DFT results

[r2SCAN] CoNiCu2 (P-6m2, No. 187): formation energy = 0.1 eV/atom